DFT results

The reaction InMe3 → InMe2* + Me* (InMe3 = trimethylindium) at a full inhibitor layer of aniline (bound by aniline → C6H6N* + ½ H2; 2.6 per nm²) on clean Mo(110) (1.54 nm² of surface per supercell) was studied in r2SCAN+rVV10 (remark: not checked against measurements; an unconfirmed saddle), where its transition-state energy (relative to the separated reactants) equals 1.06 eV and its activation barrier (from the adsorbed state) equals 1.87 eV.
Within DFT (PBEsol), La/Al co-doped SrTiO₃ perovskite (4 La replacing Sr and 4 Al replacing Ti per 8 f.u.) (monoclinic Cc, single special quasirandom structure at zero stress, pseudocubic axes a ≤ b ≤ c) (remark: the same calculation in PBEsol on the r2SCAN+rVV10 structure missed its lab check) is found to have an optical permittivity along a of 5.24, an optical permittivity along b of 5.34 and an optical permittivity along c of 5.34.
free-standing 2H-MoS₂ monolayer with Cr at the S site was studied in dielectric-dependent range-separated hybrid r2SCAN (remark: such values missed their lab check), where its transition level above valence band (+1/0) equals 0.83 eV, its transition level below conduction band (+1/0) equals 1.93 eV, its transition level relative to the vacuum level (+1/0) equals -5.83 eV, its transition level above valence band (0/-1) equals 1.83 eV, its transition level below conduction band (0/-1) equals 0.92 eV and its transition level relative to the vacuum level (0/-1) equals -4.83 eV.
the gas-phase oxidative addition of H₂O to RhCl(PF₃) to form RhH(OH)Cl(PF₃) was studied in ωB97M-V//ωB97X-D3(BJ) (remark: this method missed its lab check on activation energies), where its activation enthalpy at 298 K (from separated reactants, singlet path) equals 34.2 kJ/mol.